Compound, Case, Theory, NQCC of ¹¹⁵In [MHz], Local spin population from Voronoi analysis [electrons]
c-indium sesquioxide, "vanadium at the In position, charge 0, spin 1, on the In site with 6 O at a mean 2.19 Å, about C2 symmetry, nucleus: In with 6 O at 2.13 to 2.24 Å, 3.82 Å from the atom with the most spin, mean of 2 alike", r2SCAN on HSE06 geometries, 136, 0.002